When N at the O position in InRuBa$_2$O$_6$ (Fm$\bar{3}$m) (1 in 18) is calculated with r2SCAN (remark: not the ground state), the total spin magnetic moment of the cell is 6 μ_B and the maximum local spin moment is 1.737 μ_B.
We ran r²SCAN+rVV10 on Sb at the Pb position in PbNa$_2$I$_4$ (Cmmm) (1 in 4) and found that its total spin magnetic moment of the cell is 1 μ_B and its maximum local spin moment is 0.528 μ_B.
When As at the S position (next to 1 Th) in ThBaCs$_2$S$_4$ (P2/m) (6.25% As) is calculated with PBEsol, the total spin magnetic moment of the cell is 1 μ_B and the maximum local spin moment is 0.544 μ_B.
We ran vdW-DF-C09 on F at the O position (next to 2 Ca and 4 Sr) in ordered Sr$_{0.5}$Ca$_{0.5}$O (P4/mmm) (1 in 16) (remark: doubtful) and found that its total spin magnetic moment of the cell is 0.001 μ_B and its maximum local spin moment is 0.000 μ_B.
We ran HSE06 on Mg at the Li position in CuSr$_2$LiO$_4$ (P4/mmm) (1 in 4) (remark: doubtful) and found that its total spin magnetic moment of the cell is 0.999 μ_B and its maximum local spin moment is 0.449 μ_B.
When Sn at the B position in MnB$_2$GeO$_6$ (R$\bar{3}$) (1 in 8) is calculated with r2SCAN (remark: doubtful: the moment doesn't fit the electron count, so bands are partly filled on this k-mesh), the total spin magnetic moment of the cell is 20.11 μ_B and the maximum local spin moment is 4.396 μ_B.
When vanadium at the Hf position in HfTe$_3$ (P2$_1$/m) (1 in 8) is calculated with r2SCAN (remark: doubtful), the total spin magnetic moment of the cell is 0.926 μ_B.
When a neutral Nb vacancy (8-fold site) in Ta3Nb4Fe (P4/mmm) (32-atom cell) is calculated with PBEsol (remark: doubtful), the total spin magnetic moment of the cell is 2.195 μ_B.
When Br substituting for S (site 2 of 3) in Cu2CdSiS4 (Pmn21) (1 in 16) is calculated with r2SCAN, the total spin magnetic moment of the cell is 1 μ_B and the maximum local spin moment is 0.271 μ_B.
When Sn substituting for Tl in Cu2TlInS4 (I-4) (1 in 4) is calculated with PBEsol (remark: doubtful), the total spin magnetic moment of the cell is 0.332 μ_B and the maximum local spin moment is 0.053 μ_B.
When a neutral Mo interstitial in WMo3S6Te2 (P-6m2) (36-atom cell) is calculated with mBEEF (remark: doubtful: the cells may differ in a second way, such as a distortion that only some of them made, so their differences needn't come from the stated change), the total spin magnetic moment of the cell is 0.291 μ_B and the maximum local spin moment is 0.111 μ_B.
When Se at the P position (site 4 of 7) in Al$_6$BP$_7$ (R3m) (1 in 21) is calculated with LDA (remark: doubtful), the total spin magnetic moment of the cell is 0.001 μ_B and the maximum local spin moment is 0.000 μ_B.
We ran LDA on Bi substituting for Se (next to 3 Zr) in HfZrS2Se2 (P2/m) (1 in 8) (remark: doubtful) and found that its total spin magnetic moment of the cell is 0.002 μ_B and its maximum local spin moment is 0.000 μ_B.
When a neutral vacancy on the Pd sublattice in PdNa$_2$O$_3$ (C2/m) (36-atom cell) is calculated with r2SCAN, the total spin magnetic moment of the cell is 4 μ_B and the maximum local spin moment is 0.560 μ_B.
When Br at the Te position in NpTe (Fm$\bar{3}$m) (1 in 16) is calculated with HISS, the total spin magnetic moment of the cell is 73.27 μ_B and the maximum local spin moment is 4.111 μ_B.
When Sn substituting for As in Rb2AsP2 (Fmmm) (1 in 6) is calculated with r²SCAN+rVV10 (remark: doubtful: the moment doesn't fit the electron count, so bands are partly filled on this k-mesh), the total spin magnetic moment of the cell is 0.704 μ_B and the maximum local spin moment is 0.097 μ_B.